Computed values

a-SiO$_{2}$ with F at an areal density of 4.1 × 10¹⁴ cm⁻², etch step (*O)SiF3 + HF(g) + H2O(g) → *OH + H2O(g) + SiF4(g) (HF breaking the last Si-O back bond, with H2O as the proton's relay; once the site has reacted with 1 HF), Si site with initial Si-F bond lengths of 1.56, 1.57 and 1.57 Å and Si-O of 1.61 Å, cleavage of the 1.61 Å bond, 1.45 nm² surface cell
functional: r2SCAN+rVV10
remark: one patch of a glass that a learned potential made; one site of one small amorphous model; the surface is metastable, as it has a lower form
zero-point correction to the co-adsorption energy of both molecules before reaction: 0.18 eV
zero-point correction to the reaction energy (from the separated reactants to the separated products): 0.06 eV

Al$_{2}$O$_{3}$(0001) (α phase) with a fluorinated surface of 5.1 terminal and 5.1 bridging F per square nanometre, etch step *AlF2 + *O + HF(g) + HF(g) → *AlF2-F + *O-H + HF(g) (HF splitting its H-F bond over AlF2 and O, with a second HF as the proton's relay), computational cell spanning 1.37 nm² in the surface plane
functional: r2SCAN+rVV10
zero-point correction to the co-adsorption energy of both molecules before reaction: 0.15 eV

β-Si$_{3}$N$_{4}$(0001) with NH$_{2}$ and NH coverages of 6.0 and 6.0 nm⁻², etch step (*N)2SiF2 + HCl(g) + NH3(g) → (*N)SiClF2 + *NH + NH3(g) (HCl breaking the Si-N back bond, with NH3 as the proton's relay; once the site has reacted with 1 HF; the site also has a dative bond to *NH2), computational cell spanning 1.50 nm² in the surface plane
functional: r2SCAN+rVV10
remark: a proton is already shared or passed in the adsorbed state
zero-point correction to the co-adsorption energy of both molecules before reaction: 0.25 eV